Task: estimate the r2SCAN on HSE06 geometries result for As on Si's site next to interstitial F in α-quartz SiO2 in P3221 (charge +1, spin 1/2, about C1 symmetry, nucleus: O with 1 As at 1.68 Å and 1 Si at 1.68 Å, 2.38 Å from the atom with the most spin).
Answer: ¹⁷O nuclear quadrupole coupling e²Qq/h -9.10 MHz and integrated spin magnetization in the atom's Voronoi volume 0.046 electrons

Q: What does DD-PBE0 on HSE06 geometries give for Si on Hf's site next to interstitial N in monoclinic HfO2 in P21/c (charge 0, spin 1/2, about C1 symmetry, nucleus: O with 1 N at 1.33 Å and 2 Hf at 2.14 to 2.15 Å, 1.33 Å from the atom with the most spin) (remark: this charge is never the stable one; the sign means little, as η is near 1)?
A: The ¹⁷O nuclear quadrupole coupling e²Qq/h is -10.9 MHz.

Q: What does r2SCAN on HSE06 geometries give for substitutional Fe on the Al site in α-Al2O3 (charge -1, spin 2, about C1 symmetry, nucleus: O with 3 Al at 1.80 to 1.91 Å and 1 Fe at 2.01 Å, 2.01 Å from the atom with the most spin)?
A: The ¹⁷O nuclear quadrupole coupling e²Qq/h is 2.07 MHz and the integrated spin magnetization in the atom's Voronoi volume is 0.053 electrons.

Task: estimate the HSE result for substitutional F on the O site in rutile TiO2 (charge 0, spin 1/2, about Cs symmetry, nucleus: O with 3 Ti at 1.90 to 2.04 Å, 2.04 Å from the atom with the most spin) (remark: the sign means little, as η is near 1).
Answer: ¹⁷O nuclear quadrupole coupling e²Qq/h 1.46 MHz and η_EFG 0.93

Task: estimate the r2SCAN on HSE06 geometries result for Ge on Zr's site in monoclinic ZrO2 in P21/c (charge -1, spin 1/2, about C1 symmetry, nucleus: O with 3 Zr at 2.08 to 2.19 Å, 2.57 Å from the atom with the most spin) (remark: this charge is never the stable one).
Answer: ¹⁷O nuclear quadrupole coupling e²Qq/h -1.21 MHz and integrated spin magnetization in the atom's Voronoi volume 0.041 electrons

Task: estimate the r2SCAN on HSE06 geometries result for a Ge vacancy in tetragonal GeO2 (charge -3, spin 1/2, about C1 symmetry, nucleus: O with 2 Ge at 1.91 to 1.92 Å, with the most spin).
Answer: ¹⁷O nuclear quadrupole coupling e²Qq/h -10.9 MHz and integrated spin magnetization in the atom's Voronoi volume 0.772 electrons

Q: What does r2SCAN on HSE06 geometries give for substitutional La on the Zr site in HfZrO4 in Pc, #7 (polar orthorhombic phase, Hf and Zr in alternate (001) planes, charge +1, spin 1, about C1 symmetry, nucleus: O with 2 Zr at 2.15 to 2.22 Å, 1 Hf at 2.23 Å and 1 O at 2.31 Å, with the most spin) (remark: a lower, rearranged state exists; the defect's images may have set the spin's place)?
A: The ¹⁷O nuclear quadrupole coupling e²Qq/h is -8.12 MHz and the integrated spin magnetization in the atom's Voronoi volume is 0.538 electrons.